First-principles data

Within PET-OMAD-S (machine-learned potential), the (110) surface of tetragonal ScTe (scandium monotelluride) (P4/nmm, No. 129) (11.3-Å-thick slab) is found to have a surface energy of 0.39 J/m2.